{"compound": "Al5GaSe6", "system": "sheet", "method": "PBE+D3", "remark": "doubtful: it includes the strain energy of another functional's geometry", "mixing enthalpy ΔH_mix with respect to GaSe and AlSe in the same 2D structure [meV/atom]": -4.070}